Compound  Symmetry  Case  Theory  Remark  Result
MgC₂  P6/mmm  cell parameters taken from MgB₂  r2SCAN  -  density of states within about 0.2 eV of the Fermi level 0.410 states/eV per atom; mean Fermi velocity 7.709 10⁵ m/s; Drude plasma energy (mean over directions) 8.927 eV; Drude plasma energy (in the basal plane) 10.39 eV; Drude plasma energy (along c) 4.809 eV; resistivity times mean free path, ρλ (mean over directions) 5.471 10⁻¹⁶ Ω m²
SrTiPt2Ga  I-4m2  -1% biaxial strain in the (001) plane  HSE06  -  calculated band gap 0.00 eV
Tl2Ga2AlN5  R3m  -  HSE06  -  calculated band gap 0.36 eV
AlBP₂  R3m  +1% strain applied along the [0001] axis  r2SCAN  -  volume 16.1 Å³ per atom
CoKO₂  P4/nmm  +2% isotropic strain within the (001) plane  HSE06  not the ground state  calculated band gap 2.89 eV
BeAg2PbS4  I-4  -  PBEsol  -  formation energy -0.34 eV per atom
NiCoZrHf  Amm2  -2% isotropic strain within the (001) plane  SCAN+rVV10  -  density of states within about 0.2 eV of the Fermi level 0.739 states/eV per atom; mean Fermi velocity 3.054 10⁵ m/s
AuAsTe₄  C2/m  at p = 6 GPa  optB88-vdW  -  density of states within about 0.2 eV of the Fermi level 0.462 states/eV per atom